Computed values

Task: estimate the B3LYP-D4/C-PCM result for the second intermediate in the aqueous oxidation of the Ge-Si bond of GeH(SiH3)F-SiH3 (a cluster model of SiGe) by HO2⁻ (3 further explicit waters, etchant at 1 mol/L, multistep oxidation; at this point: with the bond whole).
Answer: Ge-Si distance (bond to the leaving group) 2.382 Å

Task: estimate the B3LYP-D4/C-PCM result for transition state 2 of the GeH$_{2}$(SiH$_{3}$)-SiH$_{3}$ + NH$_{2}$O⁻ reaction in aqueous solution (Ge–Si scission, cluster model of SiGe) (3 further explicit waters, etchant at 1 mol/L, direct path with no adduct; at this point: Ge-O forms and H transfer).
Answer: Ge-Si distance (bond to the leaving group) 4.305 Å, magnitude of the imaginary frequency 1265 cm-1, Ge-O distance (forming bond) 2.400 Å and angle between the forming bond and the bond to the leaving group 44 degrees

Task: estimate the B3LYP-D4/C-PCM result for the second intermediate in the cleavage of the Ge–Si bond of the SiGe cluster model Ge(SiH$_{3}$)F$_{2}$-SiH$_{3}$ by HF$_{2}$⁻ in aqueous solution (3 further explicit waters, etchant at 1 mol/L, associative path; at this point: adduct).
Answer: Ge-Si distance (bond to the leaving group) 2.395 Å

Q: What does B3LYP-D4/C-PCM give for the second transition state in the aqueous cleavage of the Ge-Si bond of Ge(SiH3)(OH)2-SiH3 (a cluster model of SiGe) by water (3 further explicit waters, in pure water, associative path; at this point: Ge-Si breaks)?
A: The Ge-Si distance (bond to the leaving group) is 3.405 Å and the magnitude of the imaginary frequency is 98 cm-1.

Q: What does B3LYP-D4/C-PCM give for the intermediate in the aqueous cleavage of the Ge-Si bond of Ge(SiH3)(OH)2-SiH3 (a cluster model of SiGe) by water (helped by H3PO4) (3 further explicit waters, etchant at 1 mol/L, direct path with no adduct; at this point: with the bond broken and a new group on the center)?
A: The Ge-Si distance (bond to the leaving group) is 4.205 Å.

Q: What does B3LYP-D4/C-PCM give for the intermediate in the aqueous oxidation of the Ge-Si bond of GeH2(SiH3)-SiH3 (a cluster model of SiGe) by H2O2 (3 further explicit waters, etchant at 1 mol/L, multistep oxidation; at this point: with the bond whole)?
A: The Ge-Si distance (bond to the leaving group) is 2.413 Å.

Task: estimate the B3LYP-D4/C-PCM result for the second transition state in the aqueous oxidation of the Ge-Si bond of GeH(GeH3)2-SiH3 (a cluster model of SiGe) by H2O2 (3 further explicit waters, etchant at 1 mol/L, multistep oxidation; at this point: Ge-O forms, Ge-Si breaks, O-O breaks and 2 H transfers).
Answer: Ge-Si distance (bond to the leaving group) 2.597 Å, magnitude of the imaginary frequency 338 cm-1, Ge-O distance (forming bond) 2.731 Å and angle between the forming bond and the bond to the leaving group 38 degrees

Q: What does B3LYP-D4/C-PCM give for the third transition state in the aqueous oxidation of the Ge-Si bond of Ge(OSiH3)2(SiH3)-SiH3 (a cluster model of SiGe under its native oxide) by peracetic acid (3 further explicit waters, etchant at 1 mol/L, multistep oxidation; at this point: Ge-O forms, Ge-Si breaks, O-O breaks and H transfer)?
A: The Ge-Si distance (bond to the leaving group) is 2.555 Å, the magnitude of the imaginary frequency is 357 cm-1, the Ge-O distance (forming bond) is 2.652 Å and the angle between the forming bond and the bond to the leaving group is 41 degrees.